First-principles data

| formula | symmetry | method | result |
|---|---|---|---|
| CaYGa | P63/mmc | r2SCAN | maximum ρλ over the transport axes 129 ×10⁻¹⁶ Ω m² |
| Ta11Nb5 | Pm | r2SCAN | maximum ρλ over the transport axes 5.08 ×10⁻¹⁶ Ω m² |
| CaAgGa4 | Cmcm | r2SCAN | maximum ρλ over the transport axes 26.8 ×10⁻¹⁶ Ω m² |
| LaMg8Zn4 | No. 139 | r2SCAN | maximum ρλ over the transport axes 25.5 ×10⁻¹⁶ Ω m² |
| MnPd14Au | No. 123 | r2SCAN | maximum ρλ over the transport axes 11.6 ×10⁻¹⁶ Ω m²; degree of transport spin polarisation 12 % |
| Y8Ir | No. 189 | r2SCAN | maximum ρλ over the transport axes 89.3 ×10⁻¹⁶ Ω m²; degree of transport spin polarisation 15 % |
| ScPd2Ge3 | No. 139 | r2SCAN | maximum ρλ over the transport axes 87.7 ×10⁻¹⁶ Ω m² |
| SrCa3Zn4 | No. 123 | r2SCAN | maximum ρλ over the transport axes 12.3 ×10⁻¹⁶ Ω m² |
| ScMnAl | No. 38 | r2SCAN | maximum ρλ over the transport axes 43.2 ×10⁻¹⁶ Ω m²; degree of transport spin polarisation -3 % |
| TaWCo6 | No. 187 | r2SCAN | maximum ρλ over the transport axes 20.6 ×10⁻¹⁶ Ω m² |
| Zr4RuRh3 | No. 139 | r2SCAN | maximum ρλ over the transport axes 9.40 ×10⁻¹⁶ Ω m² |
| LaPdPtGa | No. 187 | r2SCAN | maximum ρλ over the transport axes 22.8 ×10⁻¹⁶ Ω m² |
| Ni2Pd3Pt2 | No. 12 | r2SCAN | maximum ρλ over the transport axes 13.3 ×10⁻¹⁶ Ω m²; degree of transport spin polarisation 32 % |
| LaZrGa | No. 129 | r2SCAN | maximum ρλ over the transport axes 33.8 ×10⁻¹⁶ Ω m² |
| Y2Ru2CP2 | No. 12 | r2SCAN | maximum ρλ over the transport axes 24.2 ×10⁻¹⁶ Ω m² |
| Y4Sb2PS | No. 10 | r2SCAN+rVV10 | maximum ρλ over the transport axes 29.2 ×10⁻¹⁶ Ω m² |